Simulation summary

r2SCAN+U gives the lithium tin vanadium chloride LiSnVCl6 (P-31c, no. 163) an energy of formation of -1.47 eV per atom.
r2SCAN gives the Ta-W-Ir compound TaWIr2 (P4/mmm, no. 123) an interband ε2 (3 eV) of 22 and an interband ε2 (5 eV) of 14.
r2SCAN+rVV10 predicts that Ba2ScGaTe5 (Cmc21) has an electrons per atom (filled shells, Ba 5p) of 6.0, a band centre from the valence band top (filled shells, Ba 5p) of -13.03 eV, an electrons per atom (filled shells, Sc 3d) of 1.6, a band centre from the valence band top (filled shells, Sc 3d) of -1.89 eV, an electrons per atom (filled shells, Ga 4s) of 1.2 and a band centre from the valence band top (filled shells, Ga 4s) of -6.88 eV.
r2SCAN gives the Mg-Ir-In compound Mg3IrIn (P21/m, no. 11) a permittivity at 633 nm (ε1) of -1.8 and a permittivity at 633 nm (ε2) of 19.
r2SCAN+U gives Li2MnO2 (P-3m1) an energy above hull of 6 meV/atom and a density of 3.65 g/cm³.
r2SCAN+rVV10 predicts that Sr5Ge2Te2 (Cmce, no. 64) has an elastic constant (C11) of 76.8 GPa, an elastic constant (C12) of 18.1 GPa, an elastic constant (C13) of 18.1 GPa, an elastic constant (C22) of 78.4 GPa, an elastic constant (C23) of 20.7 GPa and an elastic constant (C33) of 76.9 GPa.
r2SCAN+U gives TlMnO3 (C2/c) an energy of formation of -1.41 eV per atom.
r2SCAN predicts that Zr2Co3Ge (R-3m) has a permittivity at 633 nm (ε1) of -0.40 and a permittivity at 633 nm (ε2) of 23.